amorphous InGaZnO4 (cooled at 3 K/ps), Zn atom (bonded to 5 O; 2.59 Å from the defect) at interstitial H (charge -1; as a hydroxyl; nearest metals Zn at 2.3 Å, Zn at 2.6 Å, Zn at 2.6 Å, In at 2.7 Å and Zn at 2.9 Å); HSE06 on r2SCAN geometries (remark: such values missed their lab check; a learned potential made the glass; metals trap two of the electrons, and in HSE06 such forms are almost never as stable as charge +1; includes a lasting rearrangement of the glass); QCC C_Q for Zn-67 7.2 MHz